## 4H-SiC, Na at the Si position, polytype 4H, quasicubic silicon site, charge-neutral with 3 unpaired electrons, 1×10^20 defects per cm³, mean over all directions
HSE06 (partly with r2SCAN force constants) + T-matrix and Boltzmann transport results
remark: the same calculation in r2SCAN missed its lab check; leaves out scattering by the defect's spin or reorientation; the change in the bonds probably reaches beyond the atoms calculated; from a small supercell, whose images affect the defect strongly
lattice thermal conductivity at 200 K: 294 W/(m K)
lattice thermal conductivity at 400 K: 137 W/(m K)
lattice thermal conductivity at 600 K: 95.0 W/(m K)